Computed values

C segregated interstitially to the Σ9 (114)[1-10] STGB in bcc Mo (GB doped with 1 C per 0.21 nm², tension along z (GB normal) at 0 K, ε$_{xx}$ = ε$_{yy}$ = 0, 36-site bicrystal, min. width 4.5 Å, inter-GB distance 14 Å, ε$_{zz}$ referred to the undoped bicrystal length, σ$_{zz}$ > 0 for tension) was studied in RPBE, where its axial stress at an applied strain of 18% equals 33.8 GPa.
gaseous ReF2⁻ (quintet, anion of: rhenium difluoride) was studied in ωB97X-D3(BJ), where its net atomic charge of rhenium in the Hirshfeld scheme equals -0.23 e, its Hirshfeld atomic charge of each F equals -0.39 e, its Hirshfeld spin density on Re equals 3.75 and its Hirshfeld spin population on each F atom equals 0.13.
AlRu in Pm-3m, No. 221 (fully relaxed (123)[11-1] shear deformation) was studied in DFT-r2SCAN (remark: run without spin, though a magnetic state lies lower at the highest stress; past the first instability in r2SCAN), where its E$_{strain}$ at shear strain γ = 21% equals 188.8 meV per atom, its E$_{strain}$ at shear strain γ = 24.5% equals 248.4 meV per atom, its E$_{strain}$ at shear strain γ = 26% equals 274.1 meV per atom, its E$_{strain}$ at shear strain γ = 28% equals 309.6 meV per atom and its E$_{strain}$ at shear strain γ = 31.5% equals 368.8 meV per atom.
the reaction Al(acac)* → Al* + acac* on Co(0001) (acac: acetylacetonate) was studied in optB88-vdW//rev-vdW-DF2 (remark: the same calculation in rev-vdW-DF2 missed its lab check; the barrier may be far too high, as the path may not begin at the reactant's lowest pose), where its activation barrier relative to the adsorbed reactant equals 1.75 eV.
The $\mathrm{v_{N}}$–$\mathrm{Al_{Si}}$ pair in beta-N$_4$Si$_3$ (charge +1, spin 1/2, on the N site with 3 Si at a mean 1.73 Å, about Cs symmetry, nucleus: N with 3 Si at 1.69 to 1.76 Å, 1.69 Å from the atom with the most spin) was studied in DD-PBE0 on HSE06 geometries (remark: this charge is never the stable one), where its ¹⁴N Fermi contact hyperfine constant equals 17.4 MHz, its dipolar hyperfine coupling T of ¹⁴N (A∥ = A$_{iso}$ + 2T) equals 3.20 MHz, its ¹⁴N nuclear quadrupole coupling constant equals -2.03 MHz and its Voronoi spin population of the atom equals 0.063 electrons.
Within ωB97M-V//PBE0-D3(BJ), the gas-phase reaction Zr(MeCp)Et3 → Zr(MeCp)Et2 + Et (remark: not checked against measurements) is found to have a reaction enthalpy for bond cleavage at 298 K of 262.6 kJ/mol, a ΔG (298 K, 1 bar) of 208 kJ/mol, a ΔG (500 K, 1 bar) of 169 kJ/mol and a ΔG (700 K, 1 bar) of 130 kJ/mol.
Within PBEsol on r²SCAN+rVV10 geometries, a superlattice built from repeated rutile TiO$_2$/SiO$_2$ (100) bilayers (3 + 3 cation layers per period, relaxed at zero stress, P2/m, referred to the ideal rutile unit cell axes) (remark: not checked against measurements) is found to have a mean O Born charge Z* parallel to a of -2.38 e, an avg. O Born effective charge (BEC, bb component) of -2.34 e and a mean cc component of the Born effective charge tensor of O of -2.95 e.
Within r²SCAN + Boltzmann transport with a constant mean free path, NaCu4Sb2 in R-3m (r2SCAN structure) (remark: this method missed its lab check; the mean Hall coefficient's sign depends on the scattering that is assumed; so anisotropic that a polycrystal's value can lie far from the mean; numerically unsure, as it hardly conducts in one direction) is found to have a 295 K ordinary Hall coeff. (low field, B along a, − for electrons, + for holes) of 18.9 ×10⁻¹⁰ m³/C, a low-field ordinary Hall coeff. (295 K, B ∥ c, n-type negative) of 4.90 ×10⁻¹⁰ m³/C and a direction-averaged ordinary low-field Hall coefficient R$_H$ at 295 K (negative for electrons) of 14.2 ×10⁻¹⁰ m³/C.
Within r²SCAN+rVV10, ZnMe2 adsorbed on bare C54-TiSi2(001) (coverage 0.64 per nm², intact) (remark: the thin slab distorts; the surface is metastable, as it has a lower form) is found to have a surface deformation energy of 0.37 eV, a molecular deformation energy on adsorption of 0.86 eV, a ΔE$_{int}$ of the deformed adsorbate and slab of -3.27 eV and a change in nonlocal dispersion energy on adsorption of -0.37 eV.
Within TASK on r²SCAN geometries, Si3Ge (P-4m2) with B on 1.56% of the Ge sites (1.9×10²⁰ cm⁻³) (ordered alloy, periodic array of neutral dopants, at the undoped r2SCAN lattice, no spin-orbit coupling) (remark: not checked against measurements) is found to have a Fermi level depth below the valence band maximum (undoped host, rigid-band approximation, same hole concentration) of 0.138 eV and a density of states at E$_F$ with the host bands unperturbed and E$_F$ shifted to give the same hole concentration of 2.3e+21 per eV per cm³.
Within PBEsol on HSE06 geometries, a vacancy of Si in α-quartz SiO2 in P3221 (charge -1, spin 1/2, about C1 symmetry, nucleus: O with 2 Si at 1.61 Å, 2.5 Å from the atom with the most spin) (remark: this charge is never the stable one) is found to have an isotropic hyperfine parameter a for ¹⁷O of -14.2 MHz, a ¹⁷O anisotropic HFCC A$_{aniso}$ (A∥ = A$_{iso}$ + 2A_aniso) of -9.01 MHz, a nuclear quadrupole coupling constant of ¹⁷O of -5.05 MHz and a Voronoi spin population of the atom of 0.052 electrons.
Within r²SCAN+rVV10, MoO$_2$Cl$_2$ adsorbed on the fluorinated m-ZrO$_2$(-111) surface with a surface F density of 18.0 nm⁻² (0.75 intact molecules per nm²) (remark: the surface is metastable, as it has a lower form; a bond of the surface opens) is found to have a closest bonding distance of adsorbate Mo to surface F of 2.34 Å, a closest bonding distance of adsorbate O to surface Zr of 2.22 Å, a maximum adsorption-induced Mo–O bond length change of 0.071 Å and a maximum adsorption-induced Mo–Cl bond length change of -0.023 Å.
A Ga atom (bonded to 4 O; 3.53 Å from the defect) at an O vacancy holding one H (charge +1; as H on metal; the missing O was bonded to 2 In, 1 Ga and 1 Zn; nearest metals In at 2.1 Å, Zn at 2.2 Å, In at 2.2 Å, Ga at 2.4 Å and In at 3.6 Å) in amorphous 10:1:1 indium-gallium-zinc oxide was studied in HSE06 on r²SCAN geometries (remark: such values missed their lab check; a learned potential made the glass), where its ⁷¹Ga NMR quadrupolar coupling parameter C_Q equals -16.4 MHz.
Within B2GP-PLYP-D3(BJ)//ωB97X-D3(BJ), the gas-phase ion-pair process e⁻ + InH$_2$(NH$_2$) → InH$_2$⁺ + NH$_2$⁻ + e⁻ (remark: not checked against measurements) is found to have a thermochemical reaction threshold ΔE(0 K) of 9.28 eV.
Within DFT (LDA), Hf$_{0.5}$Zr$_{0.5}$O$_2$ in the polar orthorhombic (Pca2₁) phase with anion-site N (9.38%) and compensating vacancies on 4.69% of the O sites (zero external stress, one Hf$_{16}$Zr$_{16}$O$_{55}$N$_6$ SQS supercell, one domain, index 1 for the long axis and 3 for the polar axis, pointing along P relative to fluorite) (remark: not checked against measurements; the polar phase is strongly distorted; a more distorted form of the stress-free polar phase is lower) is found to have a d33 of -1.7 pm/V, a d31 of 4.0 pm/V, a d32 of -2.9 pm/V, a d15 of 2.8 pm/V, a d24 of 11.7 pm/V and a substrate-clamped piezoelectric response d33,f along c of -1.52 pm/V.
the gas-phase reaction Si(CH3)2(N(CH3)2)2 + cyclo[CH2SiH2CH2SiH2] → Si(CH3)2(N(CH3)2)(CH2SiH2CH2SiH2N(CH3)2) (second reactant: a molecular model of a carbosilane ring of two Si; surface modeled: a low-k organosilicate) was studied in r²SCAN-D4//ωB97X-D3(BJ) (remark: not checked against measurements), where its ΔH$_{rxn}$ at 298 K equals -82.7 kJ/mol.